{"compound": "CGa2NSc4", "space_group": "#164", "system": "neutral Ga antisite on the Sc site (next to 3 C), 32-site supercell, all Δμ = 0 relative to the elemental phases", "method": "SG4", "remark": "doubtful: it includes the strain energy of another functional's geometry", "formation energy [eV]": 1.69}
{"compound": "δ′-NTi2", "system": "As-for-Ti substitution, 1 out of 20", "method": "PET-MAD-S 1.6 (machine-learned potential)", "substitution energy [eV]": 2.91}
{"compound": "intermetallic Fe2Co5Pt", "space_group": "#160", "method": "BEEF-vdW", "remark": "doubtful: it includes the strain energy of another functional's geometry", "formation energy [eV per atom]": 0.08}
{"compound": "tantalum palladium telluride (TaPdTe2)", "space_group": "#14", "method": "rVV10", "formation energy [eV per atom]": -0.27}